Computed values

crystal  case  method  remark  result
amorphous InZnO_x (In/Zn = 1/5)  O atom (bonded to 2 In and 3 Zn; 3.85 Å from the defect) at an O vacancy holding one H (charge +1; as H on metal; the missing O was bonded to 2 In and 2 Zn; nearest metals Zn at 1.9 Å, In at 2.2 Å, In at 2.4 Å, Zn at 2.7 Å and Zn at 3.6 Å)  DFT (r2SCAN)  not checked against measurements; a learned potential made the glass; without the cell's charged background, about 0.2 eV higher per unit of positive charge; with the core hole its sign may differ  O 1s XPS binding energy shift (initial-state approximation) referenced to the mean of all O sites in the defect-free film 0.27 eV; defect-induced initial-state shift in the O 1s binding energy of the same atom -0.04 eV
2H-AlN  Ge atom occupying an Al lattice site adjacent to a Si atom occupying an Al lattice site, charge -1, spin 1/2, about Cs symmetry, nucleus: Al with 4 N at 1.87 to 1.92 Å, 2.86 Å from the atom with the most spin, mean of 2 alike  hybrid DFT (HSE06)  this charge is never the stable one; the isotropic part lacks core polarization  isotropic hyperfine parameter a for ²⁷Al -6.64 MHz; ²⁷Al anisotropic hyperfine constant b (A∥ = a + 2b) 3.17 MHz
amorphous GaZnO_x (Ga/Zn = 1/2)  O atom (bonded to 1 Ga and 3 Zn; 2.89 Å from the defect) at an O vacancy holding two H (charge +2; as one H on metal and a hydroxyl; the missing O was bonded to 1 Ga and 3 Zn; nearest metals Ga at 1.7 Å, Zn at 2.1 Å, Zn at 2.3 Å, Zn at 2.9 Å and Ga at 3.4 Å)  HSE06 on r2SCAN geometries  such values missed their lab check; a learned potential made the glass  ¹⁷O QCC (C_Q) -2.88 MHz
α-cristobalite SiO₂(101) with a single-silanol density of 4.9 nm⁻²  band of the symmetric C-H stretch of CH2 bonded to C and N (mixed with the symmetric C-H stretch of CH3 bonded to C; 2 modes per cell) at the reacting site after the step O-SiMe3* + SiH2(NEt2)2 → O-SiH2(NEt2)* + SiMe3(NEt2) (earlier: SiMe3(NMe2) binds at O-H and loses NMe2 as HNMe2), 1.6 nm² cell  r2SCAN+rVV10  such values missed their lab check in r2SCAN+rVV10; the product may have lower forms  intensity-weighted mean harmonic frequency 3021 cm⁻¹; fundamental frequency in the Morse oscillator model 2885 cm⁻¹; harmonic frequency ω of the deuterated analog (D for H) 2198 cm⁻¹
aqueous reaction with reactants CH₃C(O)OOH and Si(OH)₃(SiH₂PH₂) and products CH₃COOH and Si(OH)₃(OSiH₂PH₂)  undissociated molecules at 1 mol/L in pure water, no explicit solvent  r2SCAN-D4/SMD//B3LYP-D4  checked against only a few measurements  ΔG_rxn at 25 °C -532.6 kJ mol⁻¹
non-polar orthorhombic (Pbcn) Hf0.5Zr0.5O2 with Se on 1.56% of the anion sites  stress-free, one quasi-random Hf16Zr16O63Se cell  HSE06 on r2SCAN+rVV10 geometries  not checked against measurements  E − E_Pca2_1 -1.1 meV per formula unit
ligand-exchange pathway from NbH₃Cl₂ + SiH₄ to NbH₄Cl + SiH₃Cl in the gas phase  -  CCSD(T)//ωB97X-D3(BJ)  not checked against measurements  heat of reaction ΔH at 298 K 132.6 kJ mol⁻¹
surface reaction SiCl₄(ads) → SiCl₃(ads) + Cl(ads) on ScSi(010) with mixed Sc/Si termination (c < a < b)  -  harmonic transition-state theory on optB88-vdW//rev-vdW-DF2  the same calculation in rev-vdW-DF2 missed its lab check on barriers; it probably has a faster way to split; no saddle, as the path falls straight to the products; a reactant or product has no intact minimum  log10 of the site-normalized backward rate constant in s⁻¹ at unit coverages, 300 °C -21.4